DFT results

orthorhombic tantalum silicide TaSi (Pnma) by TPSS -> calculated band gap 0.00 eV
cubic barium zirconium tin oxide Ba2ZrSnO6 (Fm-3m) by DFT (PBEsol) (remark: doubtful: the cell and its end members may not have kept one structure) -> E_mix (ref. BaZrO3 and BaSnO3, both I4/mcm) -28.49 meV per atom
orthorhombic BaMgAl2Ga intermetallic (F222) by r2SCAN+D3(BJ)-ATM -> density of states within about 0.4 eV of the Fermi energy 0.342 states/eV per atom, E_mix (ref. BaMgGa3 and BaMgAl3, both I-4m2) 33.40 meV per atom
MgFe2O3 (Immm) by DFT (r2SCAN) (remark: doubtful: the run may have ended in a false, metastable or unconverged electronic or spin state) -> density of states within about 0.4 eV of the Fermi energy 0.387 states/eV per atom, DOS spin polarization near EF -99.99 %, ω_max(Γ) of the simulation cell 513.0 cm^-1
rhombohedral indium gallium aluminum nitride InGa3AlN5 (R3m), +0.8% biaxial strain in the (0001) plane by DFT (PBEsol) -> volume 12.1 Å³ per atom
orthorhombic scandium vanadium oxide ScVO4 (Cmcm) by PET-OMAD-S+D3(BJ) (machine-learned potential) -> isotropic shear modulus μ (Hill approximation) 49.73 GPa, aggregate Young's modulus Y (VRH) 125.7 GPa, ΔE relative to I41/amd 33.86 meV per atom, Poisson's ratio from the Hill-averaged bulk and shear moduli 0.264, isotropic aggregate VP 6.652 km s⁻¹, shear sound speed (polycrystalline) 3.766 km s⁻¹
trigonal Zr3S2Se4 (P3m1) by sX-LDA -> calculated direct band gap 1.482 eV
trigonal GeHf2C3 (P3m1) by MACE-MPA-0 (machine-learned potential) -> E_f -0.02 eV/atom